Crystal  Symmetry  Case  Functional  Remark  Specific surface energy [J m-2]
Ta₄Mo(1 0 0) surface  I4/m, No. 87  film thickness 7.3 Å  PET-OMAD-S (machine-learned potential)  -  3.1
Al₂NP(1 1 0) surface  Pmc2₁, No. 26  film thickness 15.1 Å  HSE06 hybrid DFT  -  0.9
germanium dioxide(0 0 1) surface  C2/m, No. 12  film thickness 19.6 Å  MACE-MPA-0 (machine-learned potential)  -  0.6
Hf₃NbN₄(112̄0) surface  R3̄m, No. 166  film thickness 4.7 Å  HISS  doubtful: it includes the strain energy of another functional's geometry  3.0
Sc₄GaC₂Bi(112̄0) surface  P6̄m2, No. 187  film thickness 5.0 Å  r2SCAN meta-GGA  -  1.5
BeAg2SnSe4  I-4  (100) surface, 14.7 Å film  SCAN+rVV10  doubtful: it includes the strain energy of another functional's geometry  0.8
Ti2PtNiAl2  P-6m2  (11-20) surface, 8.7 Å film  DFT-LDA  doubtful: it includes the strain energy of another functional's geometry  2.3
Hf₂TaSi₂(1 0 0) surface  P4/mbm, No. 127  film thickness 16.9 Å  rMS-RPBEl  doubtful: it includes the strain energy of another functional's geometry  2.7
zircon scandium vanadate(1 1 0) surface  -  film thickness 7.2 Å  r²SCAN+D3(BJ)-ATM  doubtful: it includes the strain energy of another functional's geometry  1.0
MgHf₅Ir₆(0 0 1) surface  Immm, No. 71  film thickness 6.5 Å  HSEsol  doubtful: it includes the strain energy of another functional's geometry  2.5
B2 thorium monoantimonide(1 1 0) surface  -  film thickness 8.1 Å  DFT (PBEsol)  -  0.9
BeCd2O3  Cmc21  (110) surface, 15.0 Å film  DFT (PBEsol)  -  1.8
Mn2ZrWO8  Cmmm  (010) surface, 3.5 Å film  r²SCAN+rVV10  not the ground state  0.7
ULa₂O₆(112̄0) surface  P3̄m1, No. 164  film thickness 7.8 Å  r2SCAN meta-GGA  -  1.0
SrMgSn  Pnma  (010) surface, 7.3 Å film  PET-OMAD-S (machine-learned potential)  -  0.8
Sr₃Cu₂Ga₇(1 0 0) surface  C2/m, No. 12  film thickness 9.1 Å  DFT (PBEsol)  -  0.8